First-principles data

## Ag2AcScSe4 in P2/m
DFT-r2SCAN results
remark: doubtful
hole conductivity effective mass (directional harmonic mean): 0.338 m_0

## barium selenide (BaSe$_{2}$) in #139
AM05 results
remark: doubtful: it relaxed to a cell whose proportions differ from the given one's by over 8%
hole conductivity effective mass (directional harmonic mean): 0.764 m_0

## tetragonal Cd2AsBr in I-42d, No. 122
DFT-PBEsol results
hole conductivity effective mass (directional harmonic mean): 0.756 m_0
shear modulus (VRH average): 9.38 GPa
Hill-averaged Young's modulus: 25.82 GPa
single-crystal elastic constant C11: 38.56 GPa
single-crystal elastic constant C12: 31.66 GPa

## Pb2HfO4 in P42/mbc
DFT-PBEsol results
hole conductivity effective mass (directional harmonic mean): 0.924 m_0
single-crystal elastic constant C11: 54.23 GPa
single-crystal elastic constant C12: 54.20 GPa
single-crystal elastic constant C13: 26.48 GPa
single-crystal elastic constant C33: 155.0 GPa

## ScAs3Te6 in R3m
SCAN results
hole conductivity effective mass (directional harmonic mean): 0.300 m_0

## francium zinc telluride (Fr$_{2}$ZnTe$_{2}$) in #72
DFT-r2SCAN results
hole conductivity effective mass (directional harmonic mean): 1.148 m_0

## calcium cadmium oxide (CaCdO$_{2}$) in #166
DFT-PBEsol results
hole conductivity effective mass (directional harmonic mean): 0.771 m_0
shear modulus (VRH average): 55.92 GPa
Hill-averaged Young's modulus: 146.5 GPa
single-crystal elastic constant C11: 218.5 GPa
single-crystal elastic constant C12: 92.62 GPa

## triclinic Cs2SeSO5 in P1, No. 1
DFT (LDA) results
remark: doubtful
hole conductivity effective mass (directional harmonic mean): 5.643 m_0

## SnGe$_{3}$STe$_{3}$ in #6
DFT-r2SCAN results
remark: doubtful: the gap is so narrow that the bands may be inverted
hole conductivity effective mass (directional harmonic mean): 0.114 m_0

## Pb$_{2}$SiO$_{4}$ in #139
mBJ results
hole conductivity effective mass (directional harmonic mean): 0.862 m_0

## HgTl2PbBr4 in C2/m
DFT-r2SCAN results
hole conductivity effective mass (directional harmonic mean): 0.544 m_0

## cadmium mercury zinc sulfide (CdHgZn$_{5}$S$_{7}$) in #160
DFT-r2SCAN results
hole conductivity effective mass (directional harmonic mean): 0.566 m_0

## lead calcium fluoride (PbCaF$_{4}$) in #141
DFT (LDA) results
hole conductivity effective mass (directional harmonic mean): 2.646 m_0

## scandium indium nitride (Sc$_{3}$In$_{2}$N$_{5}$) in #12
DFT-PBEsol results
remark: doubtful
hole conductivity effective mass (directional harmonic mean): 0.800 m_0

## SrCaCdS3 in C2/c
DFT-r2SCAN results
hole conductivity effective mass (directional harmonic mean): 0.824 m_0
shear modulus (VRH average): 32.28 GPa
Hill-averaged Young's modulus: 82.46 GPa
Poisson's ratio (Voigt–Reuss–Hill average): 0.277
polycrystalline longitudinal sound velocity: 5.158 km s⁻¹

## ZrSn$_{2}$S$_{3}$Se$_{3}$ in #156
r2SCAN+D3(BJ) results
hole conductivity effective mass (directional harmonic mean): 0.572 m_0